DFT results

CdZnGe2O6 (space group #146) by DFT (r2SCAN) -> electron DOS mass 0.24 mₑ, electron effective mass in the lightest direction 0.25 mₑ, effective electron mass mn* in the direction of largest mass 0.25 mₑ, CB to CB+1 separation ΔE at the CBM k-point 3.88 eV, hole density-of-states effective mass 15.41 mₑ, hole effective mass in the lightest direction 2.49 mₑ
SrO2 (strontium peroxide) (space group #139) by DFT (r2SCAN) -> electron DOS mass 0.704 mₑ, electron effective mass in the lightest direction 0.456 mₑ, effective electron mass mn* in the direction of largest mass 1.702 mₑ, CB to CB+1 separation ΔE at the CBM k-point 0.86 eV, hole density-of-states effective mass 5.897 mₑ, hole effective mass in the lightest direction 1.413 mₑ
Sr3Pb4Te7 (space group #146) by r2SCAN+rVV10 -> electron DOS mass 1.20 mₑ, electron effective mass in the lightest direction 0.29 mₑ, effective electron mass mn* in the direction of largest mass 0.48 mₑ, CB to CB+1 separation ΔE at the CBM k-point 0.32 eV, hole density-of-states effective mass 2.58 mₑ, hole effective mass in the lightest direction 0.58 mₑ
vacancy-ordered double perovskite Rb2HfBr6 by r2SCAN+rVV10 -> electron DOS mass 7.51 mₑ, electron effective mass in the lightest direction 1.63 mₑ, effective electron mass mn* in the direction of largest mass 1.67 mₑ, hole density-of-states effective mass 5.71 mₑ, hole effective mass in the lightest direction 1.43 mₑ, largest principal effective mass of holes 1.52 mₑ
InOCl (indium oxychloride) (space group #59) by r2SCAN+rVV10 -> electron DOS mass 0.35 mₑ, electron effective mass in the lightest direction 0.30 mₑ, effective electron mass mn* in the direction of largest mass 0.43 mₑ, CB to CB+1 separation ΔE at the CBM k-point 2.74 eV, hole density-of-states effective mass 6.15 mₑ, hole effective mass in the lightest direction 0.74 mₑ
Ba2ZnTeO6 (space group #166) by r2SCAN+rVV10 -> electron DOS mass 0.40 mₑ, electron effective mass in the lightest direction 0.34 mₑ, effective electron mass mn* in the direction of largest mass 0.63 mₑ, CB to CB+1 separation ΔE at the CBM k-point 1.77 eV, hole density-of-states effective mass 7.03 mₑ, hole effective mass in the lightest direction 2.02 mₑ
CsAg3S2 (space group #12) by r2SCAN+rVV10 -> electron DOS mass 0.27 mₑ, electron effective mass in the lightest direction 0.28 mₑ, effective electron mass mn* in the direction of largest mass 0.31 mₑ, CB to CB+1 separation ΔE at the CBM k-point 1.31 eV, hole density-of-states effective mass 2.99 mₑ, hole effective mass in the lightest direction 0.34 mₑ
TlZnS2 (space group #164) by r2SCAN+rVV10 -> electron DOS mass 0.70 mₑ, electron effective mass in the lightest direction 0.30 mₑ, effective electron mass mn* in the direction of largest mass 0.37 mₑ, CB to CB+1 separation ΔE at the CBM k-point 1.05 eV, hole density-of-states effective mass 1.97 mₑ, hole effective mass in the lightest direction 0.25 mₑ
KMn2AuAs2 (space group #107) by r2SCAN+rVV10 -> electron DOS mass 0.50 mₑ, electron effective mass in the lightest direction 0.31 mₑ, effective electron mass mn* in the direction of largest mass 1.47 mₑ, CB to CB+1 separation ΔE at the CBM k-point 1.17 eV, hole density-of-states effective mass 0.71 mₑ, hole effective mass in the lightest direction 0.34 mₑ
LaIn2I5 (space group #11) by r2SCAN+rVV10 -> electron DOS mass 4.30 mₑ, electron effective mass in the lightest direction 3.18 mₑ, CB to CB+1 separation ΔE at the CBM k-point 0.18 eV, hole density-of-states effective mass 1.07 mₑ, hole effective mass in the lightest direction 0.30 mₑ, largest principal effective mass of holes 8.74 mₑ
Sr4SnS5 (space group I4/m) by r2SCAN+rVV10 -> electron DOS mass 4.49 mₑ, electron effective mass in the lightest direction 0.09 mₑ, effective electron mass mn* in the direction of largest mass 26.41 mₑ, CB to CB+1 separation ΔE at the CBM k-point 0.88 eV, hole density-of-states effective mass 3.46 mₑ, hole effective mass in the lightest direction 0.13 mₑ
RbMgI3 (rubidium magnesium iodide) (space group #194) by r2SCAN+rVV10 -> electron DOS mass 0.80 mₑ, electron effective mass in the lightest direction 0.51 mₑ, effective electron mass mn* in the direction of largest mass 0.52 mₑ, CB to CB+1 separation ΔE at the CBM k-point 0.88 eV, hole density-of-states effective mass 0.97 mₑ, hole effective mass in the lightest direction 0.86 mₑ
HgWO4 (mercury tungstate) (space group #15) by DFT (r2SCAN) -> electron DOS mass 1.70 mₑ, electron effective mass in the lightest direction 0.38 mₑ, effective electron mass mn* in the direction of largest mass 2.47 mₑ, CB to CB+1 separation ΔE at the CBM k-point 0.55 eV, hole density-of-states effective mass 2.47 mₑ, hole effective mass in the lightest direction 0.71 mₑ
Li3(OH)2I (space group #59) by r2SCAN+D4 -> electron DOS mass 0.49 mₑ, minimum energy separation to the next conduction band for states near the CBM 1.00 eV, electron effective mass in the lightest direction 0.40 mₑ, effective electron mass mn* in the direction of largest mass 0.56 mₑ, CB to CB+1 separation ΔE at the CBM k-point 1.14 eV, hole density-of-states effective mass 3.59 mₑ
GaPBr (space group #164) by r2SCAN+rVV10 -> electron DOS mass 0.69 mₑ, electron effective mass in the lightest direction 0.16 mₑ, CB to CB+1 separation ΔE at the CBM k-point 1.47 eV, hole density-of-states effective mass 1.60 mₑ, hole effective mass in the lightest direction 0.54 mₑ, largest principal effective mass of holes 2.96 mₑ
NaSbO3 (sodium antimonate) (space group #167) by DFT (r2SCAN) -> electron DOS mass 0.47 mₑ, electron effective mass in the lightest direction 0.38 mₑ, effective electron mass mn* in the direction of largest mass 0.54 mₑ, CB to CB+1 separation ΔE at the CBM k-point 5.00 eV, hole density-of-states effective mass 5.59 mₑ, hole effective mass in the lightest direction 1.71 mₑ
MgAsSe2I (space group #12) by r2SCAN+rVV10 -> electron DOS mass 0.819 mₑ, electron effective mass in the lightest direction 0.15 mₑ, effective electron mass mn* in the direction of largest mass 2.012 mₑ, CB to CB+1 separation ΔE at the CBM k-point 1.07 eV, hole density-of-states effective mass 1.748 mₑ, hole effective mass in the lightest direction 0.388 mₑ
cubic perovskite strontium metasilicate by DFT (r2SCAN) -> electron DOS mass 0.34 mₑ, electron effective mass in the lightest direction 0.34 mₑ, effective electron mass mn* in the direction of largest mass 0.34 mₑ, CB to CB+1 separation ΔE at the CBM k-point 2.65 eV, hole density-of-states effective mass 4.28 mₑ, hole effective mass in the lightest direction 1.58 mₑ
Cd2BeSi2O7 (space group #113) by DFT (r2SCAN) -> electron DOS mass 0.37 mₑ, electron effective mass in the lightest direction 0.37 mₑ, effective electron mass mn* in the direction of largest mass 0.38 mₑ, CB to CB+1 separation ΔE at the CBM k-point 3.10 eV, hole density-of-states effective mass 10.80 mₑ, hole effective mass in the lightest direction 3.24 mₑ
KMgBi (space group #129) by r2SCAN+rVV10 -> electron DOS mass 0.10 mₑ, electron effective mass in the lightest direction 0.10 mₑ, effective electron mass mn* in the direction of largest mass 0.12 mₑ, CB to CB+1 separation ΔE at the CBM k-point 0.63 eV, hole density-of-states effective mass 3.76 mₑ, hole effective mass in the lightest direction 0.35 mₑ
ZrCuSiAs-type LaZnAsO (space group #129) by r2SCAN+rVV10 -> electron DOS mass 0.33 mₑ, electron effective mass in the lightest direction 0.18 mₑ, effective electron mass mn* in the direction of largest mass 1.15 mₑ, CB to CB+1 separation ΔE at the CBM k-point 0.76 eV, hole density-of-states effective mass 1.50 mₑ, hole effective mass in the lightest direction 0.31 mₑ
scheelite-type hafnium silicate (space group #88) by DFT (r2SCAN) -> electron DOS mass 16.28 mₑ, electron effective mass in the lightest direction 4.06 mₑ, effective electron mass mn* in the direction of largest mass 14.55 mₑ, CB to CB+1 separation ΔE at the CBM k-point 0.24 eV, hole density-of-states effective mass 6.03 mₑ, hole effective mass in the lightest direction 1.67 mₑ
Zn2AsPSe6 (space group P31m) by DFT (r2SCAN) -> electron DOS mass 0.63 mₑ, electron effective mass in the lightest direction 0.34 mₑ, effective electron mass mn* in the direction of largest mass 0.64 mₑ, CB to CB+1 separation ΔE at the CBM k-point 0.80 eV, hole density-of-states effective mass 1.02 mₑ, hole effective mass in the lightest direction 0.44 mₑ
LuSeCl (space group #59) by r2SCAN+rVV10 -> electron DOS mass 2.14 mₑ, electron effective mass in the lightest direction 0.84 mₑ, effective electron mass mn* in the direction of largest mass 1.41 mₑ, CB to CB+1 separation ΔE at the CBM k-point 0.06 eV, hole density-of-states effective mass 1.40 mₑ, hole effective mass in the lightest direction 0.32 mₑ
vacancy-ordered double perovskite thallium zirconium chloride by r2SCAN+rVV10 -> electron DOS mass 4.75 mₑ, electron effective mass in the lightest direction 2.18 mₑ, effective electron mass mn* in the direction of largest mass 2.18 mₑ, CB to CB+1 separation ΔE at the CBM k-point 0.00 eV, hole density-of-states effective mass 8.75 mₑ, hole effective mass in the lightest direction 1.60 mₑ
Cd3ZnGe4O12 (space group R-3) by DFT (r2SCAN) -> electron DOS mass 0.24 mₑ, electron effective mass in the lightest direction 0.24 mₑ, effective electron mass mn* in the direction of largest mass 0.25 mₑ, CB to CB+1 separation ΔE at the CBM k-point 1.13 eV, hole density-of-states effective mass 11.51 mₑ, hole effective mass in the lightest direction 7.03 mₑ
HgNiBr4 (space group #166) by r2SCAN+rVV10 -> electron DOS mass 4.08 mₑ, electron effective mass in the lightest direction 1.68 mₑ, effective electron mass mn* in the direction of largest mass 9.92 mₑ, CB to CB+1 separation ΔE at the CBM k-point 0.37 eV, hole density-of-states effective mass 2.98 mₑ, hole effective mass in the lightest direction 1.31 mₑ
Ga3AsSe2 (space group #156) by r2SCAN+D4 -> electron DOS mass 0.12 mₑ, minimum energy separation to the next conduction band for states near the CBM 1.15 eV, electron effective mass in the lightest direction 0.11 mₑ, effective electron mass mn* in the direction of largest mass 0.14 mₑ, CB to CB+1 separation ΔE at the CBM k-point 1.25 eV, hole density-of-states effective mass 0.74 mₑ
ScOCl (space group Pmmn) by r2SCAN+rVV10 -> electron DOS mass 4.35 mₑ, electron effective mass in the lightest direction 0.86 mₑ, CB to CB+1 separation ΔE at the CBM k-point 0.11 eV, hole density-of-states effective mass 3.66 mₑ, hole effective mass in the lightest direction 1.45 mₑ, largest principal effective mass of holes 6.85 mₑ
Tl4SiO4 (thallium orthosilicate) (space group #86) by DFT (r2SCAN) -> electron DOS mass 1.28 mₑ, electron effective mass in the lightest direction 0.60 mₑ, effective electron mass mn* in the direction of largest mass 1.98 mₑ, CB to CB+1 separation ΔE at the CBM k-point 0.37 eV, hole density-of-states effective mass 4.50 mₑ, hole effective mass in the lightest direction 1.29 mₑ
MnVTe2 (space group #164) by r2SCAN+rVV10 -> electron DOS mass 1.99 mₑ, electron effective mass in the lightest direction 0.92 mₑ, effective electron mass mn* in the direction of largest mass 2.30 mₑ, CB to CB+1 separation ΔE at the CBM k-point 0.26 eV, hole density-of-states effective mass 0.77 mₑ, hole effective mass in the lightest direction 0.52 mₑ
CuGeSiP3 (space group #9) by r2SCAN+rVV10 -> electron DOS mass 0.35 mₑ, electron effective mass in the lightest direction 0.16 mₑ, effective electron mass mn* in the direction of largest mass 0.30 mₑ, CB to CB+1 separation ΔE at the CBM k-point 0.58 eV, hole density-of-states effective mass 0.55 mₑ, hole effective mass in the lightest direction 0.14 mₑ